Calculated properties

[r2SCAN] (21-30)-oriented Zr₅CuBi₃ surface [P6₃/mcm]: work function Φ = 3.92 eV
[r2SCAN] Pu₂ZnGa₃ [P6₃/mmc]: CIELAB a* − b* = -4.4
[anisotropic Eliashberg theory in r²SCAN] La₂MgIn₈ [P4/mmm]: anisotropic Migdal–Eliashberg critical temperature T_c (r²SCAN, SOC-corrected where applicable) = 1.4 K
[phonons alone in r²SCAN, at 300 K] Sr₂Ni₅Zn₅ [Pmmm]: electron λ_mfp (300 K, r2SCAN, any SOC correction applied) = 8.7 nm, phonon contribution to the electrical resistivity at 300 K = 16.49 μΩ-cm
[HSE06] Sr₂TeBr₂ [R-3m]: theoretical band gap = 3.65 eV
[r2SCAN] GeTe₂ [P-3m1], wavelength: 633, thickness: 10: ⟨σ_abs⟩/V over the 400–700 nm band for a small sphere in H₂O = 14.3 μm² per μm³, ⟨σ_abs⟩/V over the 700–1350 nm band for a small sphere in H₂O = 1.3 μm² per μm³, average interband ε_2 from 800 to 2500 nm = 55.8
[r2SCAN] Ca2Hf3O8 [C2/m], (100) surface: E_vac − E_VBM = 4.48 eV
[r2SCAN] (10-14)-oriented Mn₂FeTaO₆ surface [R3]: surface energy per unit area = 1.02 J/m²
[r2SCAN] ZnSc₆S₄ [Cmcm]: cell volume per atom = 18.8 Å³ per atom
[HSE06] Pb₃Ga₃SbSi₂O₁₄ [P321]: theoretical smallest direct band-gap energy E_g,dir = 4.46 eV, crystallographic density D_x = 6.59 g/cc, decomposition energy (negative if stable) = -25 meV/atom
[r²SCAN+DMFT at 600 K, paramagnetic] V4O7 [P-1], double counting: following, kelvin: 600: maximum persistent local magnetic moment along one axis in the paramagnetic state (DMFT) = 1.93 Bohr magnetons
[HSE06+D3] ordered In₀.₅Ga₀.₅As₀.₅P₀.₅ [R3m]: formation energy from the elements = -0.31 eV/atom
[r2SCAN] (210)-oriented BiMg₂O₄ surface [Fd-3m]: surface energy per unit area = 1.06 J/m²
[Boltzmann equation in r²SCAN+rVV10] Ge3TeSe2 [P-3m1], temperature: 300 (remark: without scattering by electrons; metallic, and in good metals electrons carry most of the heat; the lattice part leaves out scattering by electrons, so may be too high): average lattice thermal conductivity at 300 K from the Boltzmann transport equation with r2SCAN = 4.11 W/(m·K), lattice thermal conductivity along the least conductive direction at 300 K (dispersion-corrected r2SCAN) = 0.437 W/(m·K), κ_L,max/κ_L,min at 300 K (r2SCAN, BTE) = 13.63
[r2SCAN] (31-1)-oriented Hf₂V₂C₃ surface [C2/m]: work function Φ = 3.93 eV
[r²SCAN+rVV10] (0001)-oriented SnSiTe₃ surface [P-31m]: surface energy per unit area = 0.16 J/m²
[rev-vdW-DF2] LiAlSnS4 [Imma]: cell volume per atom = 19.8 Å³ per atom
[Boltzmann equation in r²SCAN, with Li's mass set to 107.9] chalcopyrite LiAlTe₂, temperature: 300, mass of: Li, mass: 107.9: relative coherence contribution to the lattice thermal conductivity at 300 K (BTE, r2SCAN, one element's mass changed) = 3.00 %, four-phonon contribution to the total scattering rate of heat-carrying phonons at 300 K with one element's mass modified (BTE, r2SCAN) = 13.0 %, mean free path above which phonons carry half of the heat at 300 K (Boltzmann transport equation, r²SCAN, altered mass for one element) = 110.7 nm, r2SCAN phonon thermal conductivity in the a direction at 300 K from Boltzmann transport theory with one element's mass artificially altered = 2.67 W/(m·K), r2SCAN lattice thermal conductivity κ_lat in the b direction at 300 K from the Boltzmann transport equation with one element's mass altered = 2.67 W/(m·K), κ_L along c at 300 K (r2SCAN BTE, mass of one atomic species changed) = 3.05 W/(m·K)
[r²SCAN, from the optical spectrum] Sc₅Zr₄N₁₀ [C2/m]: Drude plasma frequency = 2.76 eV
[r2SCAN] Rb₂Te₂ [P-62m]: formation energy from the elements = -1.02 eV/atom
[r2SCAN] Hf₂VFeAl₂ [Amm2]: cell volume per atom = 16.3 Å³ per atom
[r²SCAN+rVV10] BaLa₃Te₄ [R-3m]: total magnetic moment per atom = 0.00 μ_B/atom
[BSE on r²SCAN] Ag₂GaBS₄ [I-4]: S K-edge XLD = 0.08 Mb, BSE core-exciton binding energy of the first S K-edge peak = 0.0 eV
[r²SCAN+rVV10] BaLu₂Te₄ [Pnma]: total magnetic moment per atom = 0.00 μ_B/atom
[r²SCAN+rVV10] Bi₂O₂Te [I4/mmm]: formation energy from the elements = -1.02 eV/atom
[HSE06, on the structure from r²SCAN+U] SnVO₄ [Cmmm]: high-frequency dielectric constant ε_∞ = 5.30
[r²SCAN with independent particles and HSE06's gap, at long wavelengths] cubic pyrochlore Y₂Ge₂O₇: long-wavelength birefringence in the independent-particle approximation = 0.000, long-wavelength refractive index (IPA) = 1.95 [observed: Y2Ge2O7 (P41212): refractive index 1.84]
[HSE06] Al₅As₃S₃ [Pmm2]: theoretical band gap = 2.25 eV
[r2SCAN] Mg₂AuTaO₆ [P2₁/m]: formation energy from the elements = -2.25 eV/atom
[r2SCAN] Sc₂ZnN [P6₃/mmc]: formation energy from the elements = -1.12 eV/atom
[r²SCAN+rVV10] TlCu₂TaS₄ [Ama2]: total magnetic moment per atom = 0.00 μ_B/atom
[derived from displacements and Berry phases for the dielectric response (r²SCAN)] Cd₃MnTe₄ [Pmm2]: lowest polar phonon frequency = 132 cm⁻¹